## 4H-silicon carbide, complex formed by nitrogen incorporated on the carbon sublattice and a silicon-on-carbon antisite defect ($\mathrm{N_{C}}$–$\mathrm{Si_{C}}$), 4H polytype, charge 0, spin 1/2, on the hexagonal site of C and the quasi-cubic site of C, about Cs symmetry, nucleus: C with 4 Si at 1.85 to 1.89 Å, 1.87 Å from the atom with the most spin, mean of 2 alike
HSE06 results
remark: this charge is never the stable one
isotropic HFCC for ¹³C: 25.4 MHz
b(¹³C) (where A∥ = a + 2b): 2.35 MHz
site spin magnetisation (Voronoi-cell integration): 0.034 electrons
site-projected net spin of s character (PAW sphere): 0.004 electrons
site-projected net spin of p character (PAW sphere): 0.009 electrons

## individual Mo adatom on Ru(0001) in the presence of 0.25 ML of coadsorbed I
transition-state theory on r²SCAN+rVV10 results
remark: not checked against measurements; the search for paths was incomplete; the slab's magnetism may be an artefact; the added element's arrangement is assumed
surface-diffusion hop rate per path, lowest-barrier direction, 25 °C: 1100 s⁻¹
surface-diffusion hop rate per path, lowest-barrier direction, 100 °C: 86000 s⁻¹
surface-diffusion hop rate per path, lowest-barrier direction, 250 °C: 1.3e+07 s⁻¹
surface-diffusion hop rate per path, lowest-barrier direction, 400 °C: 2.1e+08 s⁻¹